Simulation summary

compound & symmetry & case & functional & remark & result \\
\hline
ZrNb10N & P4/nmm & (110) surface & DFT (r2SCAN) & - & work function 4.37 eV \\
NaLi$_{2}$CuH$_{4}$ & I-42m & - & hybrid DFT (HSE06) & - & E$_{form}$ -0.27 eV atom⁻¹ \\
MgIn$_{4}$ON$_{4}$ & Cmc2$_{1}$ & - & r2SCAN+rVV10 & - & V/N 14.8 Å³/atom \\
BeTe & P63mc & - & G₀W₀@r2SCAN (with r2SCAN's spin-orbit coupling added) & - & theoretical lowest direct energy gap at the G0W0 level including spin–orbit interaction 3.97 eV; smallest vertical gap minus band gap by single-shot GW including spin-orbit effects 0.89 eV \\
Ba$_{3}$Ca$_{4}$Ru & C2/m & - & DFT (r2SCAN) & - & site magnetic moment (max.) 0.17 μ_B; magnetization 0.00 T; abs((N_↑ − N_↓)/(N_↑ + N_↓)) at E$_{F}$ 0.00 %; ferromagnetic stabilization energy relative to the lowest competing magnetic order -59 meV per magnetic atom \\
La$_{2}$GeP$_{2}$O$_{2}$ & P-4m2 & - & r2SCANh & - & theoretical E$_{g}$ 0.96 eV \\
Cu$_{2}$HgTiS$_{4}$ & P-42m & (001) facet & DFT (r2SCAN) & - & γ$_{surf}$ 0.51 J/m² \\
Ge$_{3}$AsP$_{3}$ & Pnma & (100) facet & DFT (r2SCAN) & - & work function 5.10 eV \\
Mg$_{2}$Sc$_{3}$AlS$_{8}$ & R-3m & temperature: 300 & hybrid DFT (HSE06) & - & maximum directional lattice thermal conductivity κ$_{lat}$ at room temperature (BTE with HSE06 force constants) 9.12 W/(m K); isotopically pure mean κ$_{L}$ at room temperature (HSE06, BTE) 9.07 W/(m K); four-phonon scattering fraction for heat-carrying phonons at room temperature (BTE, HSE06) 5.6 %; phonon mean free path at 50% cumulative lattice thermal conductivity at room temperature (BTE, HSE06) 109.7 nm; κ$_{ph}$(300 K) along a from HSE06 Boltzmann transport calculations 9.12 W/(m K); BTE-calculated LTC along the b axis at room temperature using HSE06 9.12 W/(m K) \\
Hf$_{3}$ZrO$_{8}$ & Pnnn & - & DFT (r2SCAN) & without LO-TO splitting & highest phonon wavenumber at q = 0 (without LO–TO splitting) 733 cm^-1 \\
LaBiHf$_{2}$O$_{7}$ & Cc & - & hybrid DFT (HSE06) & - & theoretical min. direct gap 4.98 eV \\
Cu$_{2}$GaAlO$_{4}$ & C2/m & - & DFT (r2SCAN) & - & E$_{form}$ -1.89 eV atom⁻¹ \\